When the point defect Se_P in ordered AlP0.5As0.5 (R3m, No. 160) (substituted fraction x = 1/7) is calculated with DFT-r2SCAN (remark: doubtful: it includes the strain energy of another functional's geometry), the substitutional energy is 0.80 eV.
When the point defect Zn_Mg in cubic magnesium germanide (substituted fraction x = 1/16) is calculated with PBE+D3(BJ) (remark: doubtful), the substitutional energy is 0.68 eV.
When the point defect P_Se in Na4Au2CSe (Amm2, No. 38) (substituted fraction x = 1/4) is calculated with PW91 (remark: doubtful: it includes the strain energy of another functional's geometry), the substitutional energy is 1.40 eV.
We ran DFT-PBEsol on the point defect Mo_Ti in HfZrTi2N4 (P-1, No. 2) (substituted fraction x = 1/8) and found that its substitutional energy is 2.81 eV.
When Mo substituting for W in tetragonal WSi2 (I4/mmm) (1 in 9) is calculated with MACE-MPA-0 (machine-learned potential), the substitutional energy is -0.42 eV.
We ran MS2 on the point defect Ge_In in delafossite copper indium oxide (substituted fraction x = 1/7) (remark: doubtful: it includes the strain energy of another functional's geometry) and found that its substitutional energy is 0.87 eV.
We ran MACE-MPA-0 (machine-learned potential) on the point defect La_Hf in t-hafnium oxide (+0.5% (001) epitaxial strain, dopant fraction 1/8) and found that its substitutional energy is 2.89 eV.
We ran vdW-DF-cx on the point defect Li_Zn (site 3 of 3) in Zn3In2S6 (P3m1, No. 156) (substituted fraction x = 1/9) (remark: doubtful: it includes the strain energy of another functional's geometry) and found that its substitutional energy is -1.02 eV.
When the point defect As_Ge (site 4 of 5) in PbGe7 (Pmm2, No. 25) (substituted fraction x = 1/28) is calculated with DFT (LDA) (remark: doubtful: it includes the strain energy of another functional's geometry), the substitutional energy is 0.32 eV.
We ran SevenNet-0 (machine-learned potential) on Pb substituting for Al (next to 8 Al and 4 Ta) in TiTaAl6 (P4/mmm) (1 in 24) and found that its substitutional energy is 2.11 eV.
When W substituting for In (site 1 of 3) in In3AlO6 (R3) (1 in 12) is calculated with PW91 (remark: doubtful: it includes the strain energy of another functional's geometry), the substitutional energy is 1.14 eV.
We ran DFT-PBE on the point defect Ag_Pd (4-fold site) in palladium silicide (P31m, No. 157) (substituted fraction x = 1/18) (remark: doubtful: it includes the strain energy of another functional's geometry) and found that its substitutional energy is 1.54 eV.
We ran DFT-PBE on N substituting for O (4-fold site) in AgCu7O4 (P2/m) (1 in 8) (remark: doubtful: it includes the strain energy of another functional's geometry) and found that its substitutional energy is 2.26 eV.
We ran DFT-r2SCAN on the point defect Ba_K in tetragonal potassium niobate (substituted fraction x = 1/8) (remark: doubtful) and found that its substitutional energy is -2.25 eV.
When the point defect Ga_Al (site 2 of 3) in WAl5 (P6322, No. 182) (substituted fraction x = 1/30) is calculated with revTPSS (remark: doubtful: it includes the strain energy of another functional's geometry), the substitutional energy is 0.13 eV.
We ran SevenNet-0 (machine-learned potential) on the point defect Ag_Sn in rocksalt tin selenide (Fm-3m, No. 225) (substituted fraction x = 1/16) and found that its substitutional energy is 0.46 eV.
When S substituting for Se in β-InSe (P63/mmc) (1 in 16) is calculated with PBE+rVV10L (remark: doubtful: it includes the strain energy of another functional's geometry), the substitutional energy is -0.12 eV.
When Ga substituting for Si in Zr2SnSiO8 (I-4m2) (1 in 4) is calculated with PET-OMat-S (machine-learned potential), the substitutional energy is 4.50 eV.
We ran DFT-PBEsol on the point defect Y_Th (14-fold site) in Th3Al2 (P4/mbm, No. 127) (substituted fraction x = 1/18) (remark: doubtful: the cells may differ in a second way, such as a distortion that only some of them made, so their differences needn't come from the stated change) and found that its substitutional energy is 0.25 eV.
We ran DFT-PBE on As substituting for C in CSi3 (R3m) (1 in 7) (remark: doubtful: it includes the strain energy of another functional's geometry) and found that its substitutional energy is -0.61 eV.
When the point defect Ta_Hf in HfOs2 (P63/mmc, No. 194) (substituted fraction x = 1/12) is calculated with PW91 (remark: doubtful: it includes the strain energy of another functional's geometry), the substitutional energy is 0.98 eV.
When the point defect Te_Sb (next to 4 Al) in ordered Ga0.2Al0.8Sb (Cm, No. 8) (substituted fraction x = 1/15) is calculated with DFT-r2SCAN, the substitutional energy is 0.72 eV.
We ran DFT-r2SCAN on the point defect Sb_Si in zinc silicate-II (substituted fraction x = 1/4) (remark: doubtful: it includes the strain energy of another functional's geometry) and found that its substitutional energy is 6.50 eV.
We ran DFT-PBE on the point defect Al_Ti in TiGeO4 (Pnc2, No. 30) (substituted fraction x = 1/4) and found that its substitutional energy is 2.57 eV.